Calculated properties

| formula | symmetry | case | method | result |
|---|---|---|---|---|
| zinc-blende SiGe | F-43m | - | PBE | longitudinal speed of sound in a polycrystal 6.260 km/s; transverse speed of sound in a polycrystal 3.847 km/s; elastic Debye temperature 451.6 K |
| Ge₃SSeTe | - | gallium-for-germanium substitution (next to 3 Se) in a sheet, substitution level 1/12 | rev-vdW-DF2 | lattice constant a 3.850 Å; height between the outermost atoms 9.172 Å; mean distance from the doped site to its 3 nearest neighbours 2.795 Å; change in area per atom -0.052 % |